We ran transition-state theory on rev-vdW-DF2//r2SCAN+rVV10 on the etch step (*O)SiF3 + COF2(g) → *OCOF + SiF4(g) (COF2 breaking the last Si-O back bond; once the site has reacted with 1 HF) on amorphous SiO2 with 4.1 F per nm² (at the Si that starts bonded to F at 1.56, F at 1.57, F at 1.57 and O at 1.61 Å, whose 1.61 Å bond breaks, 1.45 nm² cell) (remark: r2SCAN+rVV10 missed its lab check on barriers; one patch of a glass that a learned potential made; one site of one small amorphous model; the surface is metastable, as it has a lower form) and found that its log10 of the rate of crossing the barrier in s⁻¹ (from the gas at 1 Torr, per free site, 25 °C) is -19.1, its log10 of the rate of crossing the barrier in s⁻¹ (from the gas at 1 Torr, per free site, 250 °C) is -10.9, its log10 of the rate of crossing the barrier in s⁻¹ (from the gas at 1 Torr, per free site, 600 °C) is -6.3, its log10 of the rate constant of crossing the barrier in s⁻¹ (from the adsorbed state, 25 °C) is -11.1 and its log10 of the rate constant of crossing the barrier in s⁻¹ (from the adsorbed state, 250 °C) is -2.0.

When the reaction SiHCl3(g) + H* → SiHCl2* + HCl(g) (exchange with a surface group; the two bonds swap partners) at a surface Si atom on hydrogen-terminated Si(111) surface (1.15 nm² cell) is calculated with transition-state theory on HSE06-D3(BJ)//r2SCAN+rVV10 with a ωB97M-V cluster correction (remark: not checked against measurements), the log10 of the rate of crossing the barrier in s⁻¹ (from the gas at 1 Torr, per free site, 400 °C) is -14.4, the log10 of the rate of crossing the barrier in s⁻¹ (from the gas at 1 Torr, per free site, 600 °C) is -10.7, the log10 of the rate of crossing the barrier in s⁻¹ (from the gas at 1 Torr, per free site, 800 °C) is -8.2, the log10 of the rate of crossing the barrier in s⁻¹ (from the gas at 1 Torr, per free site, 1000 °C) is -6.6, the log10 of the rate constant of crossing the barrier in s⁻¹ (from the adsorbed state, 400 °C) is -5.7 and the log10 of the rate constant of crossing the barrier in s⁻¹ (from the adsorbed state, 600 °C) is -1.6.